First-principles data

According to PBEsol (partly with r2SCAN force constants) + T-matrix and Boltzmann transport, In on Al's site in zinc-blende AlP (space group F-43m) (neutral) (remark: the same calculation in r2SCAN missed its lab check) has a κL at 300 K with 1 × 10¹⁷ defects/cm³ of 82.1 W/(m·K), a phonon thermal conductivity at 300 K and a defect density of 1 × 10¹⁸ cm⁻³ of 78.1 W/(m·K), a κL at 300 K with 1 × 10¹⁹ defects/cm³ of 64.3 W/(m·K), a lattice thermal conductivity at 300 K for a defect concentration of 1 × 10²⁰ cm⁻³ of 39.8 W/(m·K) and a κph (T = 300 K, n_def = 1 × 10²¹ cm⁻³) of 15.1 W/(m·K). At the r2SCAN level, interstitial O in α-quartz SiO2 (space group P3221) (charge 0) (remark: such values missed their lab check) shows an initial-state O 1s BE shift vs. pristine bulk (one atom, 0.0 Å from defect center) of 1.37 eV, an initial-state O 1s BE shift vs. pristine bulk (one atom, 1.5 Å from defect center) of 1.42 eV, an initial-state O 1s BE shift vs. pristine bulk (one atom, 2.5 Å from defect center) of 0.01 eV, an O 1s binding-energy shift from the defect-free crystal in the initial-state approximation (average of 2 atoms 2.7 Å from the defect center) of 0.09 eV, an initial-state O 1s core-level shift (CLS, binding-energy scale) from the perfect lattice for one atom in the shell 3.0 Å from the defect center, ranked 3rd of the shell's 3 site classes by decreasing value of -0.09 eV and an O 1s BE shift vs. defect-free bulk in the initial-state approximation (single atom 3.0 Å from the defect centre, 2nd highest in value of 3 environments at this distance) of 0.10 eV. At the a collision-limit estimate on ωB97M-V//PBE0-D3(BJ) level, the gas-phase reaction LaCp2Et → LaCp2 + Et (remark: not checked against measurements) shows a log10 of the upper limit to the high-pressure-limit rate constant (s⁻¹) at 200 °C of -11.5, a log10 of the upper limit to the high-pressure-limit rate constant (s⁻¹) at 300 °C of -6.3 and a log10 of the upper limit to the high-pressure-limit rate constant (s⁻¹) at 400 °C of -2.7. According to r2SCAN ΔSCF on r2SCAN+rVV10 geometries, a surface Ti atom (bonded to 8 Si, and to N of the adsorbate; 0.1 Å below the adsorbate-free surface's top heavy atom) beside reacted N2O (split into N2 (on Ti) and O (on Si and Ti)) on clean C54 TiSi2(001) surface (coverage 0.64 per nm²) (remark: its lab check passed, but had no case like this; the thin slab distorts; the surface is metastable, as it has a lower form; its calibration, in a metal, may not carry over; other products may be lower) has an EB(Ti 2p3/2) (EF = 0, calibrated to one experimental line) of 453.61 eV. According to DD-PBE0 on HSE06 geometries, V_Mg in magnesium oxide (charge +1, spin 3/2, about C2v symmetry, nucleus: Mg with 6 O at 2.01 to 2.23 Å, 2.23 Å from the atom with the most spin, mean of 3 alike) (remark: HSE06, which gave the structure, may spread the hole too far) has a CQ(²⁵Mg) of 6.71 MHz and a site spin magnetisation (Voronoi-cell integration) of 0.009 electrons. According to r2SCAN on r2SCAN+rVV10 geometries, the reaction Si-O + NH3 → Si-NH2 + H-O of one molecule with one Si-O bond in amorphous carbon-doped silicon oxide (SiCOH) with a methyl/Si molar ratio of two thirds (represented by Si27C18O45H54) (at one 1.63 Å bond picked as typical, with the attacked Si bonded to 3 O and 1 C, and the leaving O to 2 Si at an angle of 148° to the bond) (remark: not checked against measurements; the glass is a bond-switching model) has a pre-reactive complex energy relative to the separated reactants (free molecule and empty glass) of 0.02 eV. According to r2SCAN + Boltzmann transport with a constant mean free path, CaCoSi (space group P4/nmm) (r2SCAN structure) (remark: this method missed its lab check; without dispersion, so weakly bound layers or chains may lie too far apart) has a Hall carrier density at 295 K from the absolute value of the average Hall coefficient of 1.94 ×10²² cm⁻³ and a μ_Hall/ℓ (T = 295 K, MFP ℓ in nm) of 1.95 cm²/(V s). According to HSE06, a Ga dangling bond (backed by three N) near the interface of Al2O3 on Al0.25Ga0.75N(0001) (0.9 Å into the Al0.25Ga0.75N from interface 1, the Ga face, (0001), of Al0.25Ga0.75N against Al2O3, total charge 0, reaction: Ga• + HF → Ga-F + H) (remark: one path at one site in one model; the released atom ends up bonded, not free; the reactants have a lower arrangement; not checked against measurements) has an energy of the initial state with respect to the neutral dangling bond plus free HF of 0.48 eV. According to HISS, an O vacancy holding two H in amorphous InGaZnO4 (cooled at 270 K/ps) (mean over sites) (remark: a learned potential made the glass; not checked against measurements) has a vacancy-filling energy per H relative to H2 gas, with charge 0 empty and 0 filled and the Fermi energy at the conduction-band minimum (negative if favorable) of 0.04 eV and a vacancy-filling energy per H relative to H2 gas, with charge +2 empty and 0 filled and the Fermi energy at the conduction-band minimum (negative if favorable) of -0.32 eV. According to rev-vdW-DF2//r2SCAN+rVV10, the reaction AsH3(g) → AsH2* + H* (dissociative adsorption) at two atoms of one trimer (bare As and bare As) on bare (111)B face of GaAs reconstructed with 2×2 periodicity (1.66 nm² cell) (remark: not checked against measurements) has an adsorption energy before reaction (negative if bound) of -0.24 eV and an E_rxn (product vs. separated reactants) of -0.17 eV. According to a mean-field microkinetic model on RPBE//rev-vdW-DF2 (worse than guessing on published processes), thermal ALD of PtSi on Si-terminated PtSi(011) (axes b < a < c) from Pt(CH3)2(cod), then Si3H8 (doses: 10 Pa for 2 s then 100 Pa for 10 s, with 5 s purges, cod: 1,5-cyclooctadiene) (remark: this model missed its lab check; growth from the precursor alone may be false; the model has no sink for the precursor's carbon, so any that stays limits growth; saturation is unsure, as dense layers rebuild the surface; no growth of PtSi, with solid C favoured; that may be false, as this functional puts deposition too far uphill; not yet steady) has a net Pt GPC at 200 °C of 0.00 atoms/nm², a net Si GPC at 200 °C of 0.00 atoms/nm², a net Pt GPC at 300 °C of 0.0058 atoms/nm² and a net Si GPC at 300 °C of 0.0058 atoms/nm². At the PBE0-D3(BJ)//ωB97X-D3(BJ) level, the gas-phase dissociative ionization e⁻ + PH2(SMe) → PH(SMe)⁺ + H + 2 e⁻ (remark: not checked against measurements) shows a minimum energy thermochemically required for the reaction at 0 K of 10.72 eV.